Simulation summary

Pd_Al-V_Al pair in trigonal Pd-Al compound Pd₂Al₃ (P3̄m1) was studied in r2SCAN (remark: not checked against measurements; its lowest form is 2 × Al vacancy plus Pd interstitial; a lower path may exist), where its activation volume of migration along the c axis equals 2.7 Å^3, its Vineyard attempt frequency along c equals 12 THz and its modulus of the saddle-point imaginary phonon frequency for c-axis migration equals 3.7 THz.
Al on Ti's site paired with one Ti vacancy in Al2Ti (Cmmm) (with the a axis shorter than b) was studied in r2SCAN (remark: not checked against measurements; uses lower magnetic states in which it wasn't relaxed), where its activation volume for migration along the a axis equals 4.2 Å^3, its effective attempt frequency ν* from the Vineyard formula, a direction equals 50 THz and its magnitude of the unstable-mode frequency at the saddle point along the a direction equals 3.6 THz.
Within r2SCAN, interstitial Al in Re2Al (I4/mmm) (remark: not checked against measurements; a lower path may exist) is found to have a pressure derivative of the migration enthalpy, ∂H_m/∂p, for jumps within the basal plane of -0.8 Å^3, an in-plane attempt frequency ν* (Vineyard), basal plane of 1.5 THz and an absolute value of the imaginary vibrational frequency at the transition state for diffusion within the basal plane of 1.5 THz.
Si_Ir-V_Ir pair in orthorhombic iridium monosilicide (IrSi) (Pnma) was studied in r2SCAN (remark: not checked against measurements; the perfect crystal would probably distort at 0 K; a lower path may exist; the crystal distorts easily, so it may depend on the cell), where its migration volume along b equals 6.6 Å^3, its Vineyard attempt frequency along b equals 0.19 THz and its magnitude of the imaginary frequency at the saddle point along b equals 2.3 THz.
Within r2SCAN, interstitial Si in RhSi (Pnma) (remark: not checked against measurements) is found to have a migration volume along b of 1.3 Å^3, a Vineyard attempt frequency along b of 1.7 THz and a magnitude of the imaginary frequency at the saddle point along b of 4.2 THz.